Calculated properties

| formula | symmetry | system | method | remark | γ_surf [J m⁻²] |
|---|---|---|---|---|---|
| monoclinic RuNiSi2(1 0 0) | P21, No. 4 | film thickness 9.1 Å | WC | doubtful: it includes the strain energy of another functional's geometry | 2.73 |
| InGa | Pm-3m | (110) surface, 10.0 Å film | r2SCAN | - | 0.33 |
| cubic NiMg(1 1 0) | Pm-3m, No. 221 | film thickness 10.6 Å | SevenNet-l3i5 (machine-learned potential) | - | 1.04 |
| tetragonal NbP(1 1 0) | I41md, No. 109 | film thickness 7.1 Å | MS2 | doubtful: it includes the strain energy of another functional's geometry | 2.38 |
| monoclinic ordered W0.5Mo0.5Si2(1 0 0) | C2/m, No. 12 | film thickness 7.8 Å | SevenNet-0 (machine-learned potential) | - | 1.23 |
| TiSiO4 | Cmmm | (100) surface, 15.7 Å film | BLYP | doubtful: it includes the strain energy of another functional's geometry | 0.55 |
| rhombohedral SnCdSeTe(11-20) | R3m, No. 160 | film thickness 6.5 Å | PET-MAD-S 1.6 (machine-learned potential) | - | 0.18 |
| tetragonal CaAg2P2(1 0 0) | I4/mmm, No. 139 | film thickness 6.3 Å | SevenNet-l3i5 (machine-learned potential) | - | 0.63 |
| hexagonal AuCuSn2(11-20) | P-6m2, No. 187 | film thickness 4.2 Å | r2SCAN | doubtful: it includes the strain energy of another functional's geometry | 0.73 |
| gamma-TiAl(1 1 0) | P4/mmm, No. 123 | film thickness 8.0 Å | EAM (force field) | - | 1.18 |
| trigonal BeZn2SSe2(11-20) | P3m1, No. 156 | film thickness 9.5 Å | PBEsol | - | 0.30 |
| rhombohedral AlNbN2(11-20) | R-3m, No. 166 | film thickness 5.7 Å | LDA | - | 3.23 |